Computed values

| compound | space group | system | functional | remark | result | experiment |
|---|---|---|---|---|---|---|
| orthorhombic tridymite (SiO2) | C222_1, No. 20 | - | revPBE+D3(BJ) | - | calculated band gap 5.85 eV | SiO2 (phase not stated): band gap = 9.0 eV (indirect) |
| As2 Bi1 P1 Pd4 Sr2 | P4mm, No. 99 | - | DFT-PBE | - | calculated band gap 0.00 eV | - |
| Cl5 I1 Mg3 | P31m, No. 157 | neutral Cu interstitial defect (Cu_i), 27-atom simulation cell | r2SCAN+D3(BJ) | - | greatest distance moved by any host atom 0.422 Å | - |
| SnGeO4 | P21/c | (001) surface, 5.0 Å film | DFT-PBE | - | E_vac − E_CBM 6.46 eV | - |
| Ga1 Li1 S1 Se1(100) | Pmn2_1, No. 31 | 5.8 Å thick film | DFT-PBE | doubtful: it includes the strain energy of another functional's geometry | surface energy σ 0.33 J/m² | - |
| Cu1 S3 Sc3 Te2 | P-62m, No. 189 | - | DFT-PBE | doubtful | average ε∞ 6.435; n_avg (long-wavelength limit, mean over directions) 2.537 | - |
| fcc Pt | - | - | DFT-r2SCAN | - | bulk modulus K 274 GPa | bulk modulus = 278.3 GPa (298 K, isothermal) |
| Cd5 Pt5 Sr2 | Amm2, No. 38 | neutral Sr-site vacancy (VSr), 36-atom simulation cell | DFT-PBEsol | - | electronic DOS in a window of about ±0.4 eV centered on the Fermi energy 0.391 states/eV per atom | - |
| As2 W1(110) | C2/m, No. 12 | 12.4 Å thick film | DFT-r2SCAN | - | WF 4.89 eV | - |
| ordered Sc0.5Al0.5N | P4/mmm, No. 123 | neutral Al-site vacancy (VAl), 32-atom simulation cell | TPSS | - | maximum spin magnetic moment on a single atom 0.068 Bohr magnetons | - |
| TiSnS4 | P3m1 | Bi substituting for Sn, 1 in 4 | DFT (LDA) | doubtful | net μ_spin per cell 0.000 Bohr magnetons; maximum spin magnetic moment on a single atom 0.000 Bohr magnetons | - |
| gray antimony (Sb) | - | (0001) face, 7.4 Å thick film | DFT (LDA) | doubtful: it includes the strain energy of another functional's geometry | surface energy σ 0.35 J/m² | - |
| GeCr2SiSe6 | - | neutral Cr vacancy in a sheet, 30-atom cell | DFT-PBE | doubtful: the moment doesn't fit the electron count, so bands are partly filled on this k-mesh | net μ_spin per cell 13 Bohr magnetons; maximum spin magnetic moment on a single atom 2.820 Bohr magnetons | - |
| Be1 Ge1 P2 | I-42d, No. 122 | Al dopant on a Be site (AlBe), 1-in-8 replacement | MACE-MPA-0 (machine-learned potential) | - | energy of substitution 0.05 eV | - |
| Mg3Zn2O5 | R-3m | - | DFT-PBEsol | - | lattice parameter a 2.997 Å; c-axis lattice parameter 36.63 Å | - |
| Ta2C | - | (10-10) film, about 8 Å thick | DFT-PBEsol | - | WF 3.76 eV | - |